an isolated pair of neutral Rb and Ru atoms, lowest electronic state found, relative to the separate atoms by scalar-relativistic CCSD(T) (remark: not checked against measurements) → energy relative to the separated atoms at R = 1 Å 191.4 eV, energy relative to the separated atoms at R = 1.1 Å 120.5 eV, energy relative to the separated atoms at R = 1.2 Å 76.57 eV, energy relative to the separated atoms at R = 1.3 Å 49.16 eV, energy relative to the separated atoms at R = 1.4 Å 31.66 eV, energy relative to the separated atoms at R = 1.5 Å 19.97 eV
the reaction BC* → B* + C* on Si-terminated C54-TiSi2(111) by harmonic transition-state theory on r2SCAN+rVV10//rev-vdW-DF2 (remark: the same calculation in rev-vdW-DF2 missed its lab check on barriers; the saddle has no imaginary mode on a rigid slab; the surface itself rearranges) → decadic logarithm of the forward rate coefficient in s⁻¹ at 200 °C -3.9, decadic logarithm of the forward rate coefficient in s⁻¹ at 300 °C -0.9, decadic logarithm of the forward rate coefficient in s⁻¹ at 400 °C 1.2